Task: estimate the r²SCAN result for sodium gallium nitride (Na4Ga3N3) (space group P3m1, trigonal).
Answer: mean atomic volume 18 Å3/atom

Q: What does vdW-DF3-opt2 give for NbSCl (space group Pmmn, orthorhombic)?
A: The mean atomic volume is 19 Å3/atom.